First-principles data

LaIrAl5 (P4/mmm) was studied in PBEsol, where its incompressibility equals 98 GPa. Within SevenNet-0 (machine-learned potential), YRhPdZn (F-43m, #216) is found to have an incompressibility of 115 GPa.